At the r2SCAN level, a Zn atom (bonded to 5 O; 3.92 Å from the defect) at an O vacancy holding one H (charge -1; as H on metal; the missing O was bonded to 1 In and 3 Zn; nearest metals In at 1.4 Å, Zn at 2.2 Å, Zn at 2.4 Å, Zn at 3.0 Å and In at 3.2 Å) in amorphous InGaZnO4 (remark: such values missed their lab check; a learned potential made the glass; metals trap two of the electrons, and in HSE06 such forms are almost never as stable as charge +1; includes a lasting rearrangement of the glass) shows a C_Q(⁶⁷Zn) of 25.9 MHz and a η (EFG) of 0.62.